Computed values

r2SCAN gives RbNa₂VO₄ (I-42m, #121) a Rb 4p orbital occupancy per atom of 6.0, an occupied Rb 4p band center relative to the valence band maximum of -8.70 eV, a V 3d orbital occupancy per atom of 3.0, an occupied V 3d band center relative to the valence band maximum of -2.42 eV, an O 2p orbital occupancy per atom of 5.0 and an occupied O 2p band center relative to the valence band maximum of -1.34 eV.
r2SCAN gives Ca₃EuZr₄O₁₂ (Pm, #6) a Eu 5d orbital occupancy per atom of 0.9, an occupied Eu 5d band center relative to the valence band maximum of -5.84 eV, a Eu 4f orbital occupancy per atom of 6.9, an occupied Eu 4f band center relative to the valence band maximum of -0.06 eV, a Zr 4d orbital occupancy per atom of 1.8 and an occupied Zr 4d band center relative to the valence band maximum of -6.53 eV.
r2SCAN gives Ti₂NbCu₂Zn₂ (C2/m, #12) a Zn 3d orbital occupancy per atom of 9.9 and a centre of gravity of the occupied Zn 3d states with respect to the Fermi energy of -7.26 eV.
r2SCAN predicts that Ca8MgN4 (I4/m) has a N 2p orbital occupancy per atom of 4.9 and a centre of gravity of the occupied N 2p states with respect to the Fermi energy of -2.30 eV.
r²SCAN+U+rVV10 gives TlPbCrCl₆ (P312, #149) a Cr 3d orbital occupancy per atom of 4.4, an occupied Cr 3d band center relative to the valence band maximum of -2.45 eV, a Cl 3p orbital occupancy per atom of 5.4 and an occupied Cl 3p band center relative to the valence band maximum of -2.16 eV.
r2SCAN predicts that Fe₂Pt₃Cu₂ (Cmmm, #65) has a Fe 3d orbital occupancy per atom of 6.5, a centre of gravity of the occupied Fe 3d states with respect to the Fermi energy of -3.31 eV, a Pt 5d orbital occupancy per atom of 9.1, a centre of gravity of the occupied Pt 5d states with respect to the Fermi energy of -3.56 eV, a Cu 3d orbital occupancy per atom of 9.8 and a centre of gravity of the occupied Cu 3d states with respect to the Fermi energy of -2.66 eV.
r2SCAN gives K₄(O₂)₆Br (Im-3, #204) a K 3p orbital occupancy per atom of 6.0, an occupied K 3p band center relative to the valence band maximum of -13.10 eV, a Br 4p orbital occupancy per atom of 5.8, an occupied Br 4p band center relative to the valence band maximum of -1.60 eV, an O 2p orbital occupancy per atom of 4.0 and an occupied O 2p band center relative to the valence band maximum of -5.14 eV.
r2SCAN predicts that LiTl2SbO6 (R3) has a Tl 6s orbital occupancy per atom of 0.8, an occupied Tl 6s band center relative to the valence band maximum of -5.02 eV, a Tl 6p orbital occupancy per atom of 0.7, an occupied Tl 6p band center relative to the valence band maximum of -2.66 eV, a Sb 5s orbital occupancy per atom of 0.7 and an occupied Sb 5s band center relative to the valence band maximum of -7.24 eV.